* monoclinic Cd1 H6 Ru1 Sr1 (Cm): DFT (PBEsol) (remark: doubtful: it relaxed to a cell whose proportions differ from the given one's by over 8%) transverse speed of sound in a polycrystal 2.242 km/s, elastic Debye temperature 335.4 K
* Pb4Cd2SeS3Te2 (Cm): DFT (PBEsol) transverse speed of sound in a polycrystal 1.661 km/s, elastic Debye temperature 186.3 K
* orthorhombic Cu1 Pt2 W1 (Pmmm): HSE06 hybrid DFT transverse speed of sound in a polycrystal 2.493 km/s, elastic Debye temperature 341.4 K
* tetragonal Ge3 Mo8 Si1 (P422): PET-MAD-S 1.6 (machine-learned potential) transverse speed of sound in a polycrystal 3.243 km/s, elastic Debye temperature 436.9 K
* triclinic Ca2 Ge1 O10 Si3 (P-1): DFT (PBEsol) transverse speed of sound in a polycrystal 4.166 km/s, elastic Debye temperature 634.3 K
* CuHg2GaTeSe2S (P1): PET-OMat-S (machine-learned potential) transverse speed of sound in a polycrystal 1.688 km/s, elastic Debye temperature 188.1 K
* tetragonal As2 Ga4 P1 Sb1 (P-4m2): DFT-LDA transverse speed of sound in a polycrystal 2.842 km/s, elastic Debye temperature 330.8 K
* monoclinic Cd1 Li2 Se2 Si1 Te2 (C2): DFT (PBEsol) transverse speed of sound in a polycrystal 1.686 km/s, elastic Debye temperature 189.4 K
* trigonal Al1 Ga1 N2 (P3m1): DFT (PBEsol) transverse speed of sound in a polycrystal 4.868 km/s, elastic Debye temperature 725.5 K
* TaNb3W2Mo2 (I4mm): MACE-MPA-0 (machine-learned potential) transverse speed of sound in a polycrystal 2.528 km/s, elastic Debye temperature 329.9 K
* orthorhombic Br1 Cs1 I1 Rb1 (Imm2): PET-MAD-S 1.6 (machine-learned potential) transverse speed of sound in a polycrystal 1.194 km/s, elastic Debye temperature 107.9 K
* orthorhombic Ge4 Si1 Sn5 (Imm2): DFT (PBEsol) transverse speed of sound in a polycrystal 2.283 km/s, elastic Debye temperature 248.8 K